{"formula": "AgTi4S8", "sg": "C2/m, No. 12", "xc": "r2SCAN", "intensity reflection coefficient at 450 nm [%]": 26, "intensity reflection coefficient at 550 nm [%]": 38, "intensity reflection coefficient at 633 nm [%]": 33, "intensity reflection coefficient at 650 nm [%]": 34}
{"formula": "YZnAsS", "sg": "R-3m, No. 166", "xc": "r2SCAN", "mean atomic volume [Å³ per atom]": 22}
{"formula": "Ni2PtAl", "sg": "I-4m2, No. 119", "xc": "r2SCAN", "Im ε_inter at ħω = 0.5 eV": 32, "Im ε_inter at ħω = 0.75 eV": 37, "Im ε_inter at ħω = 1 eV": 33, "Im ε_inter at ħω = 1.25 eV": 33, "Im ε_inter at ħω = 1.5 eV": 30, "Im ε_inter at ħω = 2 eV": 26}
{"formula": "C7NBrF4", "sg": "Pna21, No. 33", "xc": "HSE06", "calculated direct gap Eg^dir [eV]": 4.21, "calculated band gap including spin-orbit coupling [eV]": 4.20}
{"formula": "Ti5MoGa2", "sg": "P-4m2, No. 115", "xc": "r2SCAN", "ρλ product along the least favorable axis [×10⁻¹⁶ Ω m²]": 14.3, "spin polarization P of the electric current [%]": 22}
{"formula": "ScMgAg3", "sg": "Cmcm, No. 63", "xc": "r2SCAN", "per-atom electron population of the occupied Sc(3d) states": 2.0, "band center ε_3d − EF of occupied Sc states [eV]": -1.75, "per-atom electron population of the occupied Ag(4d) states": 9.8, "band center ε_4d − EF of occupied Ag states [eV]": -5.19}
{"formula": "Na2SrVO(PO4)2", "sg": "Pnma, No. 62", "xc": "r2SCAN+U shifted to the HSE06 gap", "E_onset (direct absorption, α = 1/μm) [eV]": 4.17, "calculated onset energy in excess of the band gap Eg [eV]": 0.13, "E_onset (direct absorption, α = 10/μm) [eV]": 6.20, "α at 589 nm (direct transitions only) [per μm]": 0.00, "theoretical maximum power conversion efficiency of a 0.5 μm thick solar cell from direct absorption [%]": 0.0}
{"formula": "Tl2CrZr2S6", "sg": "C2/m, No. 12", "xc": "HSE06", "calculated direct gap Eg^dir [eV]": 0.92, "calculated band gap including spin-orbit coupling [eV]": 0.91}
{"formula": "Ca3Zn3Al", "sg": "C2/m, No. 12", "xc": "r2SCAN", "ħω_p (intraband, unscreened) [eV]": 3.57, "smallest eigenvalue of the unscreened plasma frequency tensor [eV]": 2.76, "lowest plasmon energy [eV]": 11.12, "plasmonic FOM (−Re ε/Im ε) at 633 nm": 0.91, "total solar absorptance of an opaque surface [%]": 31, "fraction of daylight transmitted by a 10-nm-thick film [%]": 37}
{"formula": "copper(I) sulfide", "sg": "Pn-3m, No. 224", "xc": "r2SCAN shifted to the HSE06 gap", "long-wavelength limit of the optical refractive index n∞": 2.47, "optical permittivity ε_opt": 6.11, "refractive index n (λ = 589 nm)": 2.69, "E_onset (direct absorption, α = 1/μm) [eV]": 2.65, "calculated onset energy in excess of the band gap Eg [eV]": 0.00, "E_onset (direct absorption, α = 10/μm) [eV]": 2.86}
{"formula": "MgFe3Rh4", "sg": "R-3m, No. 166", "xc": "r2SCAN", "shortest Fe–Rh distance [Å]": 2.55, "shortest Mg–Rh distance [Å]": 2.63}
{"formula": "Li2Tl2ThS4", "sg": "C2/m, No. 12", "xc": "r2SCAN", "ΔEf [eV/atom]": -1.4}
{"formula": "tricobalt boride", "sg": "Cmcm, No. 63", "xc": "r2SCAN", "magnetic moment at the B site [Bohr magnetons]": -0.08}
{"formula": "Zr2CoNi3Si4", "sg": "P-4m2, No. 115", "xc": "r2SCAN", "fractional change in magnetic moment per fractional change in volume": 2.30, "bulk modulus B [GPa]": 185}
{"formula": "CaTi(PO4)2", "sg": "C2/m, No. 12", "xc": "r2SCAN", "mean atomic volume [Å³ per atom]": 12}
{"formula": "Ta3Ni2Pt3", "sg": "Immm, No. 71", "xc": "r2SCAN", "elastic tensor component C44 [GPa]": 134, "elastic tensor component C55 [GPa]": 129, "elastic tensor component C66 [GPa]": 109}
{"formula": "C10H10CoI", "sg": "Cmcm, No. 63", "xc": "r2SCAN+rVV10", "principal EFG component Vzz at the Co site [×10²¹ V/m²]": 15.9, "asymmetry parameter of the electric field gradient at Co": 0.00, "absolute value of eQV_zz/h at the cobalt nucleus [MHz]": 161, "highest zero-field quadrupole resonance frequency of the Co nuclei [MHz]": 34.5, "principal EFG component Vzz at the I site [×10²¹ V/m²]": 1.12, "asymmetry parameter of the electric field gradient at I": 0.25}
{"formula": "MoFe14Si", "sg": "Cmmm", "xc": "r2SCAN", "mean atomic volume [Å³ per atom]": 12}
{"formula": "ScAu7Zn5", "sg": "Imm2, No. 44", "xc": "r2SCAN", "principal EFG component Vzz at the Sc site [×10²¹ V/m²]": -1.85, "asymmetry parameter of the electric field gradient at Sc": 0.23, "absolute value of eQV_zz/h at the scandium nucleus [MHz]": 9.83, "highest zero-field quadrupole resonance frequency of the Sc nuclei [MHz]": 2.09}
{"formula": "Cs2Pr2ZrSe6", "sg": "C2/m, No. 12", "xc": "r2SCAN+rVV10 shifted to the HSE06 gap", "refractive index along c* at a wavelength of 589 nm": 2.40, "refractive index for 589 nm light polarised parallel to the a-axis": 2.70, "refractive index for 589 nm light polarised parallel to the b-axis": 2.72}
{"formula": "La5Tc2O12", "sg": "C2/m, No. 12", "xc": "r2SCAN", "principal EFG component Vzz at the Tc site [×10²¹ V/m²]": 11.6, "asymmetry parameter of the electric field gradient at Tc": 0.77, "absolute value of eQV_zz/h at the technetium nucleus [MHz]": 36.3, "highest zero-field quadrupole resonance frequency of the Tc nuclei [MHz]": 5.75}
{"formula": "strontium aluminum fluoride", "sg": "P21/c, No. 14", "xc": "r2SCAN", "electron density-of-states effective mass [m₀]": 0.55, "conduction band effective density of states Nc at room temperature [cm⁻³]": 1e+19, "gap to the next-higher conduction band [eV]": 1.10, "hole effective mass mh* [m₀]": 35, "m*_DOS,h [m₀]": 19, "300 K effective density of valence-band states NV [cm⁻³]": 2.1e+21}
{"formula": "C16H28CuN4O14", "sg": "P-1, No. 2", "xc": "r2SCAN+rVV10", "ΔEf [eV/atom]": -0.6}
{"formula": "YAgSe2", "sg": "P-3m1, No. 164", "xc": "r2SCAN", "shear elastic modulus [GPa]": 17.4, "Young's modulus [GPa]": 47.6, "ν": 0.37, "ρ [g/cm^3]": 6.10, "bulk modulus B [GPa]": 60.9, "Ranganathan–Ostoja-Starzewski anisotropy index": 3.6, "experiment": "YAgSe2 (orthorhombic, AgErSe2 type, P212121): density 5.79 g/cm³ (X-ray density)"}